Simulation summary

bare cubic TaN(100), distorted, surface Ta atom (bonded to 5 N, and to Co of the adsorbate; 0.6 Å below the adsorbate-free surface's top heavy atom; one of 2 alike) beside intact adsorbed CoCp2, coverage 0.65 per nm² | r2SCAN ΔSCF on r2SCAN+rVV10 geometries (remark: its lab check passed, but had no case like this; the thin slab distorts; the surface is metastable, as it has a lower form; partly dissociated, with a bond stretched by over 18%; the slab is probably too thin, so it may be 0.4 eV off) | core-level Ta 4f7/2 binding-energy shift (relative to the substrate's own line) -0.18 eV | initial-state part of the Ta 4f7/2 shift (relative to the substrate's own line) -0.30 eV | final-state (screening) part of the Ta 4f7/2 shift (relative to the substrate's own line) 0.12 eV
fluorinated m-HfO₂(1̄11) at a coverage of 18.3 F atoms nm⁻², Ta atom (bonded to 5 Cl, and to F of the surface) of intact adsorbed TaCl5, surface coverage 0.76 nm⁻² | r2SCAN ΔSCF on r2SCAN+rVV10 geometries (remark: not checked against measurements; the surface is metastable, as it has a lower form; partly dissociated, with a bond stretched by over 18%; a bond of the surface opens; less sure for a transition metal in a compound) | core-level Ta 4f7/2 binding-energy shift (relative to Ta bonded to 5 Cl in gaseous TaCl5) 0.50 eV | initial-state part of the Ta 4f7/2 shift (relative to Ta bonded to 5 Cl in gaseous TaCl5) 1.34 eV | final-state (screening) part of the Ta 4f7/2 shift (relative to Ta bonded to 5 Cl in gaseous TaCl5) -0.84 eV
amorphous Ta₂O₅ surface at a coverage of 4.7 OH per nm², surface Ta atom (bonded to 5 O, and to S of the adsorbate; 3.8 Å below the adsorbate-free surface's top heavy atom) beside intact adsorbed EtSH, surface coverage 0.79 nm⁻² | r2SCAN ΔSCF on r2SCAN+rVV10 geometries (remark: its lab check passed, but had no case like this; one small patch, and a learned potential made the glass; the surface is metastable, as it has a lower form; less sure for a transition metal in a compound) | core-level Ta 4f7/2 binding-energy shift (relative to the substrate's own line) -0.34 eV | initial-state part of the Ta 4f7/2 shift (relative to the substrate's own line) -0.29 eV | final-state (screening) part of the Ta 4f7/2 shift (relative to the substrate's own line) -0.05 eV